Computed values

PET-OMat-S (machine-learned potential) run on Ga2AlAs2Sb in P3m1 finished: frequency of the lowest Γ-point optical mode (negative values denote imaginary frequencies) = 47.44 cm-1, average lattice thermal conductivity at 300 K = 17.18 W/(m·K), lattice thermal conductivity perpendicular to the c axis at 300 K = 18.38 W/(m·K), c-axis κ_lat at 300 K = 14.78 W/(m·K), lattice thermal conductivity (κ_xx + κ_yy + κ_zz)/3 at 300 K with one isotope per element = 17.46 W/(m·K)
PBEsol run on VTiP in P-62m finished: frequency of the lowest Γ-point optical mode (negative values denote imaginary frequencies) = 136.7 cm-1
r2SCAN run on BiSrBaAsO6 in R3 finished: frequency of the lowest Γ-point optical mode (negative values denote imaginary frequencies) = 45.18 cm-1
PET-OMat-S (machine-learned potential) run on Rb2WOCl5 in I4mm finished: frequency of the lowest Γ-point optical mode (negative values denote imaginary frequencies) = -32.93 cm-1
PBEsol run on Ag2GeSn in P4/mmm finished: frequency of the lowest Γ-point optical mode (negative values denote imaginary frequencies) = 51.75 cm-1, phonon-limited basal-plane resistivity at 300 K = 12.45 micro-ohm cm, c-axis resistivity due to electron-phonon scattering at 300 K = 14.98 micro-ohm cm, dimensionless electron–phonon coupling λ_el-ph = 0.799, electron mean free path (EMFP) at 300 K = 7.672 nm
PBEsol run on PbHf3Ba4O12 in P4/mmm finished: frequency of the lowest Γ-point optical mode (negative values denote imaginary frequencies) = 51.14 cm-1, one-third of the trace of the high-frequency dielectric tensor = 5.121, polarization-averaged long-wavelength refractive index = 2.263
r2SCAN run on In4N3P in P3m1 finished: frequency of the lowest Γ-point optical mode (negative values denote imaginary frequencies) = 45.21 cm-1
HSEsol run on Al3As2Sb in I-4m2 finished: frequency of the lowest Γ-point optical mode (negative values denote imaginary frequencies) = 74.75 cm-1